Calculated properties

Q: What does PBEsol give for cubic Li2AuSn [F-43m]?
A: The density of states within about 0.2 eV of the Fermi energy is 0.250 states/eV per atom, the average Fermi velocity is 10.62 10⁵ m/s, the polycrystalline shear modulus in the Voigt-Reuss-Hill approximation is 28.61 GPa, the E_Hill is 74.99 GPa, the elastic constant C11 is 80.49 GPa and the elastic constant C12 is 58.71 GPa.

Q: What does PBEsol give for orthorhombic Nb2IrCu [Pmm2]?
A: The density of states within about 0.2 eV of the Fermi energy is 0.823 states/eV per atom, the average Fermi velocity is 3.376 10⁵ m/s, the ħω_p (directional average) is 4.667 eV and the mean ρ0 × λ over crystal directions is 9.917 10⁻¹⁶ Ω m².